Task: estimate the r2SCAN ΔSCF on r2SCAN+rVV10 geometries result for a surface In atom (bonded to 3 As, and to 2 F of the adsorbate; 2.4 Å below the adsorbate-free surface's top heavy atom) beside reacted ClF3 (split into Cl (on As and In), F (on Ga), F (on In) and F (on Ga and In)) on bare In0.5Ga0.5As(110) (coverage 0.69 per nm²) (remark: its lab check passed, but had no case like this; the alloy is an ordered stand-in; its calibration, in a metal, may not carry over; other products may be lower).
Answer: BE(In 3d5/2) relative to E_vac of the surface prior to adsorption (single-line experimental calibration) 449.23 eV

Q: What does PBEsol ΔSCF on r2SCAN+rVV10 geometries give for a surface In atom (bonded to 5 O; 1.4 Å below the adsorbate-free surface's top heavy atom) beside reacted HCl (split into Cl (on In) and H (on O)) on surface-hydroxylated bixbyite-structured In2O3(111) bearing 3.4 bridge-bonded OH per nm² (coverage 0.56 per nm²) (remark: its lab check passed, but had no case like this; its calibration, in a metal, may not carry over; other products may be lower)?
A: The BE(In 3d5/2) relative to E_vac of the surface prior to adsorption (single-line experimental calibration) is 448.51 eV.

Task: estimate the r2SCAN ΔSCF on r2SCAN+rVV10 geometries result for a surface In atom (bonded to 3 P, and to C of the adsorbate; level with the adsorbate-free surface's top heavy atom) beside the adsorbed product of the step InMe3 → InMe2* + Me* on bare InP(110) (coverage 0.68 per nm²) (remark: its lab check passed, but had no case like this; its calibration, in a metal, may not carry over; the product may have lower forms).
Answer: BE(In 3d5/2) relative to E_vac of the surface prior to adsorption (single-line experimental calibration) 448.82 eV

Task: estimate the PBEsol ΔSCF on r2SCAN+rVV10 geometries result for a surface In atom (bonded to 3 As, and to Cl of the adsorbate; 0.3 Å below the adsorbate-free surface's top heavy atom) beside the adsorbed product of the step HfCl4 → HfCl3* + Cl* on bare, unpassivated (110) InAs (coverage 0.64 per nm²) (remark: its lab check passed, but had no case like this; its calibration, in a metal, may not carry over; the product may have lower forms).
Answer: BE(In 3d5/2) relative to E_vac of the surface prior to adsorption (single-line experimental calibration) 449.00 eV